Compound	Case	Theory	Result
second transition state in the aqueous cleavage of the Ga-N bond of Ga(NH2)2(NH3)-NHGa(NH2)2(NH3) (a cluster model of GaN) by H2O2 (keeping its O-O bond)	3 further explicit waters, etchant at 1 mol/L, a path on which the metal first binds the new group; at this point: Ga-N breaks	ωB97M-V/SMD//B3LYP-D4	Ga-N Wiberg bond order (bond to the leaving group) 0.11; intrinsic atomic orbital charge on the central Ga 1.20 e; intrinsic atomic orbital charge on the leaving N -1.00 e
intermediate minimum along the reaction coordinate for Ga–N scission by HCl in the water-solvated GaN model cluster Ga(OH)F(H2O)-NHGa(OH)2(H2O)	3 further explicit waters, etchant at 1 mol/L, its parts already together, a path on which the metal first binds the new group; at this point: with the bond whole and a new group other than water on the metal	ωB97M-V/SMD//B3LYP-D4	Ga-N Wiberg bond order (bond to the leaving group) 0.55; intrinsic atomic orbital charge on the central Ga 1.26 e; intrinsic atomic orbital charge on the leaving N -0.95 e; Ga-Cl Wiberg bond order (new bond) 0.85